## Zn3S2Se [C222, orthorhombic]
HSE06@PBE results
computed band gap: 2.0 eV

## BaCaZr2O6 [I-42m], on the lattice of SrCaZr2O6
HSE06@PBE results
computed band gap: 5.7 eV